DFT results

Crystal; Space group; Case; Theory; Remark; Result
monoclinic HfO₂; -; pair made of a lanthanum dopant on a hafnium site and interstitial copper, N↑ − N↓ equivalent to 0 μB at q = 0 and 1 μB at q = -1, higher-lying local minimum at q = 0; r2SCAN + one-dimensional multiphonon theory with HSE06 coupling; "one charge is never the lowest (negative U); from an extrapolated curve; such values missed their lab check badly, and real capture can be far faster"; direct MPE electron capture cross section at 300 K (initial charge 0) 3.7e-16 cm²
Si(100)-(2×1)-H phase with all dimers doubly occupied as H–Si–Si–H; -; "band of the symmetric N-C stretch of CH2 bonded to C and N (mixed with the antisymmetric Hf-N stretch of N bonded to two C and Hf; skeletal bend at N bonded to two C and Hf; the lower in wavenumber of 2 such; one mode per cell) at the reacting site after the step Si-H* + Hf(NEt2)4 → Si-Hf(NEt2)3* + HNEt2, in-plane cell area of 1.2 nm²"; DFT (PBEsol); the product may have lower forms; vibrational frequency in the harmonic approximation 550 cm-1
SrTiO₃(001) (tetragonal, SrO-terminated), bare before adsorption of 14.9 HF per nm²; -; surface area of 1.21 nm² per cell; r2SCAN+rVV10; a rebuilt layer, which a real surface needn't reach; "valence-band maximum (VBM) of the upper half-slab on the absolute vacuum scale -6.88 eV; CBM of the slab's upper half vs. vacuum -4.12 eV"
V_N defect in the interface region of HfO₂ on GaN(0001); -; 6.2 Å into the GaN from interface 2, the N face, (000-1), of GaN against HfO2, total charge +2, reaction: H in the N vacancy → the vacancy + H on a nearby anion; HISS; "one path at one site in one model; an end point may not be fully relaxed; a higher saddle may be missing; the path dips below its end; the products have a lower arrangement; not checked against measurements"; barrier height for the reverse reaction 0.93 eV
the reaction SiF3N(CH3)2* → SiF2N(CH3)2* + F* on Si/Ti-terminated Ti5Si3(0001); -; -; optB88-vdW//rev-vdW-DF2; "the same calculation in rev-vdW-DF2 missed its lab check; the program warned about an electronic state; the barrier may be too low, as DFT didn't follow the whole path"; "activation energy (E_a) relative to the adsorbed reactant state 0.11 eV; energy of the activated complex relative to the reactant in the gas phase -2.02 eV"
planar-constrained hexagonal h-AlN with 16.7% of the cations replaced by Mg and 16.7% by Hf; -; wz (0001) in-plane lattice, ε_∥ = 0%, 1 SQS, Al₃₂Mg₈Hf₈N₄₈; r2SCAN+rVV10; -; "ECN(Al) 3.5; mean bond distance of Al to its bonded neighbours 1.850 Å; ECN(Mg) 4.0; mean bond distance of Mg to its bonded neighbours 1.997 Å; ECN(Hf) 4.3; mean bond distance of Hf to its bonded neighbours 2.029 Å"
decomposition of OH* to H* and O* on the (110) surface of Mo₃Si, Si-terminated and precovered with 17.7 Si per nm²; -; in-plane cell area 1.35 nm²; optB88-vdW//rev-vdW-DF2; "the same calculation in rev-vdW-DF2 missed its lab check on clean surfaces' barriers; the search may have missed a lower arrangement of the layer; the barrier may be too low, as DFT didn't follow the whole path"; "activation energy (E_a) relative to the adsorbed reactant state 0.82 eV; difference in gas-referenced transition-state energy between the covered and clean surfaces (covered − clean) -0.54 eV"
amorphous Ga-Zn oxide (Ga:Zn = 2:1); -; Zn atom (bonded to 4 O at 1.94 to 2.10 Å), defect-free, quenched sample 5; r2SCAN with semicore states; "such values missed their lab check; a learned potential made the glass"; electric quadrupole interaction constant C_Q(⁶⁷Zn) 35.8 MHz
SiN(C(CH₃)(NCH₃))(CH₃)* on CoSi₂(110) (Co/Si termination); -; -; rev-vdW-DF2; -; "sum of net atomic Bader charges over the adsorbate 0.16 e; ΔΦ_ads at an area of 1.21 nm² per adsorbate -1.45 eV; highest harmonic vibrational frequency of the adsorbate 3084 cm-1"
the aqueous cleavage of the Hf-N bond of Hf(OH)3-NHHf(OH)3 (a cluster model of the oxidised surface of a nitride of Hf) by H3PO4; -; 3 further explicit waters, etchant at 1 mol/L, an alternative to the lowest path found, a path on which the metal first binds the new group; ωB97M-V/SMD//B3LYP-D4; "this method missed its lab check; the metal has fewer neighbors than in many solids, so may react far more easily than its film; the metal may hold too few waters; ωB97M-V's barriers on metals are below measured ones; forms with a further bridge, which can be much lower, were left out"; ΔG‡(25 °C, largest rise from reactants or any earlier minimum) 77.5 kJ/mol
clean (10-10) surface of AlN; -; "C atom (in C6H14N; bonded to 3 H and C; C-C 1.53 Å; one of 2 alike) of the adsorbed product of the step SiH3(NiPr2) → SiH3* + NiPr2*, surface concentration Γ = 1.08 nm⁻²"; HSE06 ΔSCF on r2SCAN+rVV10 geometries; "its lab check passed, but had no case like this; the product may have lower forms"; BE(C 1s) relative to E_vac of the surface prior to adsorption (single-line experimental calibration) 290.01 eV
amorphous indium zinc oxide with an atomic In:Zn ratio of 5:1; -; "In atom (bonded to 5 O; to 6 O without the defect; 2.54 Å from the defect) at an O vacancy (charge +2; the missing O was bonded to 2 In and 1 Zn; nearest metals Zn at 2.3 Å, In at 2.5 Å, In at 2.9 Å, Zn at 3.2 Å and In at 3.2 Å)"; DFT (r2SCAN); "not checked against measurements; a learned potential made the glass; without the cell's charged background, about 0.2 eV higher per unit of positive charge; with the core hole its sign may differ"; "initial-state indium 1s core-electron binding energy minus its mean value in the film without defects 0.51 eV; In 1s binding energy shift in the initial-state approximation, relative to the same atom without the defect 0.53 eV"
wurtzite GaN; P63mc; B on Ga's site next to Mn on Ga's site, charge +2, spin 1, about Cs symmetry, nucleus: Ga with 4 N at 1.94 to 2.02 Å, 3.18 Å from the atom with the most spin, mean of 2 alike; r2SCAN on HSE06 geometries; -; "⁶⁹Ga quadrupolar coupling constant C_Q 17.7 MHz; atomic spin population (Voronoi partitioning) 0.007 electrons"
a 3-atom In cluster on bare RuO2(110); -; lowest heaped or upright form; DFT (PBEsol); the slab's magnetism may be an artefact; "shortest In-In bond length in the cluster 2.99 Å; min. distance to a surface oxygen atom 2.22 Å; cluster net charge from Bader analysis 1.88 e; m_s of the cluster (Hirshfeld, net) 0.0 μB; adhesion energy relative to the free cluster frozen in its supported geometry (positive = bound) 4.96 eV"
cyclo[C(CCH)CCHCHCH] on O-precovered Rh(211) (15.0 O per nm²); -; in-plane cell area 1.07 nm²; optB88-vdW//rev-vdW-DF2; "the same calculation in rev-vdW-DF2 missed its lab check on clean surfaces; the surface itself rearranges; the search may have missed a lower arrangement of the layer"; "formation energy referenced to gas-phase CH₄ and H₂ 10.66 eV; ΔE_ads relative to the clean surface (positive = weaker adsorption) 3.95 eV"
amorphous gallium zinc oxide with an atomic Ga:Zn ratio of 1:1; -; "O atom (bonded to 1 Ga and 2 Zn; 3.42 Å from the defect) at an O vacancy with one H 3.9 Å away (charge -1; as H on metal; the missing O was bonded to 3 Ga; the metals nearest to the vacant site are Ga at 1.3 Å, Ga at 1.5 Å, Zn at 1.8 Å, Zn at 3.2 Å and Zn at 3.3 Å)"; LAK on r2SCAN geometries; "such values missed their lab check; a learned potential made the glass; metals trap two of the electrons"; ¹⁷O NMR quadrupolar coupling parameter C_Q 3.54 MHz
non-crystalline In–Ga–Zn oxide with [In]:[Ga]:[Zn] = 1:4:1; -; O atom (neighbours Ga at 1.82 Å (which has 4 O), Zn at 1.93 Å (3 O), In at 2.11 Å (6 O)), quenched sample no. 4, free of defects; DFT (r2SCAN); "not checked against measurements; a learned potential made the glass"; initial-state oxygen 1s core-electron binding energy minus its mean value in the film without defects -0.58 eV
interstitial H in amorphous In-Ti oxide (In:Ti = 5:1); -; 155-atom sample no. 6; HSE06 (relaxed in HSE06) + transition-state theory with r2SCAN prefactors; "a learned potential made the glass; the activation energy is too high, to judge by measurements on In-Ga-Zn oxides"; "E_a of defect diffusion in charge state +1, 100–400 °C 1.32 eV; log10 of the pre-exponential factor of the diffusion coefficient in cm²/s, q = +1, from 100 to 400 °C -0.7"
AuAl₂; Fm-3m; vacancy-mediated migration of magnesium, occupying the Al lattice site, associated with a missing Al atom; PBEsol on r2SCAN geometries; "not checked against measurements; activation energies built on it missed their lab check"; "activation energy for migration in three dimensions 1.04 eV; highest saddle-point energy for solute jumps, relative to the most stable solute–vacancy pair 0.63 eV"
vitreous MgSiO₃; -; reaction Mg-O + NH3 → Mg-NH2 + H-O of one molecule with one Mg-O bond, single typical site, bond length 2.19 Å, first shell of target Mg: 6 O, of leaving O: 1 Si and 3 Mg, angles to the bond at O: 90°, 90°, 99°; rev-vdW-DF2 on r2SCAN+rVV10 geometries; "not checked against measurements; a learned potential made the glass; other bonds change too; the search is unsure in glasses with a metal"; reactant complex energy with respect to the isolated molecule and the empty glass -0.73 eV
first transition state in the aqueous cleavage of the Si-Si bond of Si(OH)₃-SiH₂SiH₃ (a cluster model of silicon) by water; -; "3 further explicit waters, in pure water, associative path; at this point: Si-O forms"; ωB97M-V/SMD//B3LYP-D4; -; "Si-Si WBO (bond to leaving group) 0.89; net atomic charge of the silicon centre from intrinsic atomic orbitals 1.54 e; leaving-silicon IAO charge 0.11 e; Wiberg bond index (WBI) for the incipient Si–O bond 0.20"
OH-terminated amorphous SiO₂ (4.1 OH nm⁻²); -; "band of the umbrella of CH3 bonded to C (mixed with the wag of CH2 bonded to C and N; one mode per cell) at the reacting site after the step O-H* + (O)2Hf(NEtMe)2* → (O)3Hf(NEtMe)* + HNEtMe (earlier: Hf(NEtMe)4 binds at O-H and loses NEtMe as HNEtMe, then the grafted group loses NEtMe as HNEtMe to another O-H), in-plane cell area of 1.5 nm²"; r2SCAN+rVV10; "such values missed their lab check in r2SCAN+rVV10; one small patch, and a learned potential made the glass; the product may have lower forms"; vibrational frequency in the harmonic approximation 1390 cm-1
α-Al₂O₃; -; pair made of a nitrogen dopant on an oxygen site and a zinc dopant on an aluminum site, charge -1, spin 1/2, about C1 symmetry, nucleus: Al with 1 N at 1.86 Å and 5 O at 1.86 to 2.01 Å, 1.86 Å from the atom with the most spin; hybrid DFT (HSE06); the isotropic part lacks core polarization; "²⁷Al principal hyperfine constant A_ii (smallest in magnitude) -30.8 MHz; intermediate-magnitude principal value of the ²⁷Al hyperfine tensor -33.0 MHz; principal ²⁷Al hyperfine coupling of largest magnitude -33.5 MHz"
Nb on Mo's site beside P on S's site in free-standing monolayer 2H-MoS2; -; -; r2SCAN+rVV10; -; stable defect charge q (E_F = midgap) -1 e
m-ZrO₂; -; osmium dopant on a zirconium site, charge +2, spin 1, about C1 symmetry, nucleus: O with 1 Os at 1.98 Å and 2 Zr at 2.13 Å, 1.98 Å from the atom with the most spin; DD-PBE0 on HSE06 geometries; -; "Fermi contact hyperfine coupling a_iso of ¹⁷O -4.22 MHz; ¹⁷O dipolar hyperfine coupling T (A∥ = a_iso + 2T) -3.82 MHz; ¹⁷O quadrupole coupling constant -5.62 MHz; atomic spin population (Voronoi partitioning) 0.054 electrons"
TiAl; P4/mmm; L1_0 phase at a negative pressure of −2 GPa held constant, pulled along [001], all other stresses relaxed, stress and strain referred to the dilated cell; DFT (r2SCAN); past the first instability in r2SCAN; "ΔH at tensile strain ε = 35% 590.7 meV atom⁻¹; ΔH at tensile strain ε = 37.5% 656.7 meV atom⁻¹; ΔH at tensile strain ε = 40% 722.3 meV atom⁻¹; ΔH at tensile strain ε = 42.5% 786.8 meV atom⁻¹"
an O vacancy near the interface of Si4O5N2 on Si(001); -; 4.8 Å into the amorphous Si4O5N2 from interface 2, at a site bonded to 2 Si; DFT (r2SCAN); "one site in one model; one charge is only metastable; its rebonding leaves an atom further out short of a bond; not converged with the cell's size; the same calculation in HSE06 missed its lab check"; (+2/0) charge transition level above the Si VBM -0.47 eV
dissociation of adsorbed CH₃OH into adsorbed CH₃O and H on Ru(10-15) with 1.8 preadsorbed ethylbenzene molecules per nm²; -; 1.69 nm² cell, PhEt: ethylbenzene; rev-vdW-DF2; -; "oxygen-hydrogen distance in the activated complex (bond being broken) 1.34 Å; modulus of the imaginary harmonic frequency of the transition structure on a rigid slab 1075 cm-1; net adsorbate charge at the transition state from Bader analysis -0.36 e; ZPE difference between transition state and initial state -0.19 eV"
4H-SiC; P6₃mc; pair made of a boron dopant on a carbon site and a germanium dopant on a silicon site, 4H polytype, charge 0, spin 1/2, on the hexagonal site of Si and the quasi-cubic site of C, about C1 symmetry, nucleus: C with 4 Si at 1.89 to 1.90 Å, 3.04 Å from the atom with the most spin; r2SCAN on HSE06 geometries; -; atomic spin population (Voronoi partitioning) 0.102 electrons
Ni(iPr-amd)2* → Ni(CH₃CH(CH₃)NC(CH₃)NC(CH₃)CH₃)(iPr-amd)* + H* on Al/Ni-terminated NiAl(110) in the presence of 1.8 preadsorbed CH₃CH(CH₂)CH₃ per nm²; -; 1.64 nm² cell, iPr-amd: N,N'-diisopropylacetamidinate; rev-vdW-DF2; this method missed its lab check on clean surfaces' barriers; activation energy (E_a) relative to the adsorbed reactant state 1.19 eV
dissociation of adsorbed Si₃H₈ into adsorbed SiH₃SiHSiH₃ and adsorbed H on the Si-terminated (011) surface of MnP-type RhSi (b < a < c setting) precovered with 10.1 F per nm²; -; in-plane cell area 1.58 nm²; r2SCAN+rVV10//rev-vdW-DF2; "the same calculation in rev-vdW-DF2 missed its lab check on clean surfaces' barriers; the layer has a lower arrangement that the search missed; the surface itself rearranges; counts from the reactant's rearranged layer; the top may be too high, as its layer is in a higher form than the reactant's; may include a further rebuilding of the surface; any barrier to entering the layer is left out; DFT didn't follow the whole path"; energy of the activated complex relative to the reactant in the gas phase -0.99 eV
WSi₂; I4/mmm; hydrogen trapped by the silicon vacancy, H coordination: 1 W + 4 Si; DFT (r2SCAN); rough, from a coarse k-mesh; V_rel -1.5 Å^3